Calculated properties

- amorphous InGaZnO4 quenched at 3 K/ps, Zn atom (bonded to 4 O; 3.96 Å from the defect) at an O vacancy holding one H (charge -1; as H on metal; the missing O was bonded to 3 In; nearest metals In at 1.9 Å, In at 1.9 Å, In at 2.0 Å, Zn at 2.9 Å and Ga at 3.5 Å): HSE06 on r²SCAN geometries (remark: such values missed their lab check; a learned potential made the glass; metals trap two of the electrons, and in HSE06 such forms are almost never as stable as charge +1; includes a lasting rearrangement of the glass) ⁶⁷Zn quadrupolar coupling constant C_Q 20.2 MHz